Computed values

formula & space group & case & theory & formation energy [eV] \\
\hline
AlGa$_5$N$_3$P$_3$ & #8 & neutral gallium vacancy (V$_{\mathrm{Ga}}$) (next to 1 N), 36-atom cell, from the pure elements & PET-OMat-S (machine-learned potential) & 3.08 \\